Calculations on the Pa-Pt compound PaPt3 (P63/mmc) (face: (0 0 1), rich: Pt) with DFT-r2SCAN yield a surface energy of the lowest termination of (001) at the Pt-rich limit of 1.45 J/m² and a work function of the lowest termination of (001) at the Pt-rich limit of 4.40 eV.